Calculated properties

Ru(acac)2(CO)2 adsorbed on Al/Ru-terminated RuAl(110), acac: acetylacetonate / optB88-vdW//rev-vdW-DF2 (remark: the same calculation in rev-vdW-DF2 missed its lab check) / adsorption energy (negative values indicate binding): -3.01 eV / formation energy w.r.t. Ru(s) + CH4(g) + H2O(g) + H2(g): 10.77 eV
acetic acid adsorbed on Ge(111), with one Cl on each top Ge atom, non-dissociative adsorption, θ = 0.80 nm⁻² / ωB97M-V//r2SCAN+rVV10 (remark: not checked against measurements) / E_ads (negative for stable adsorption): -0.25 eV
SiMe2(NMe2)2 adsorbed on bare InP(110), non-dissociative adsorption, θ = 0.68 nm⁻² / r2SCAN+rVV10 (remark: this method missed its lab check) / E_ads (negative for stable adsorption): -1.22 eV
Co(CO)4* on Si-terminated CoSi2(111) precovered by CH3* at 5.4 nm⁻², simulation cell of 1.12 nm² in the surface plane / r2SCAN+rVV10//rev-vdW-DF2 (remark: the same calculation in rev-vdW-DF2 missed its lab check on clean surfaces; the surface itself rearranges) / adsorption energy (negative values indicate binding): -1.96 eV / change in E_ads with respect to the pristine surface (positive = less strongly bound): 0.11 eV
Al(CH3)2Cl on Al/Sc-terminated Al3Sc(111) with 8.6 preadsorbed CH3 per nm², simulation cell of 1.16 nm² in the surface plane / RPBE//rev-vdW-DF2 (remark: the same calculation in rev-vdW-DF2 missed its lab check on clean surfaces) / adsorption energy (negative values indicate binding): 0.20 eV
SiH3Cl/Si-terminated NbSi2(10-12) with an F precoverage of 16.3 nm⁻², simulation cell of 1.53 nm² in the surface plane / r2SCAN+rVV10//rev-vdW-DF2 (remark: the same calculation in rev-vdW-DF2 missed its lab check on clean surfaces; the surface itself rearranges; an adsorbed state may be short-lived; it may split as it lands; the layer has a lower arrangement that the search missed; may include a further rebuilding of the surface) / adsorption energy (negative values indicate binding): -0.32 eV
SiH3N(CH3)2 adsorbed on Ni-terminated δ-Ni2Si(100) (axes b < a < c) precovered with 5.7 Cl per nm², 1.05 nm² cell / r2SCAN+rVV10//rev-vdW-DF2 (remark: the same calculation in rev-vdW-DF2 missed its lab check on clean surfaces; the layer rearranges into a higher form than its reference, and a lower one may exist; it may split as it lands) / adsorption energy (negative values indicate binding): -2.03 eV
SiCl2* on Rh(100) / r2SCAN+rVV10//rev-vdW-DF2 (remark: the same calculation in rev-vdW-DF2 missed its lab check; some starts fell apart, so it may be short-lived) / adsorption energy (negative values indicate binding): -4.21 eV / E_f [HCl(g)/SiH4(g)/H2(g) reference]: -4.12 eV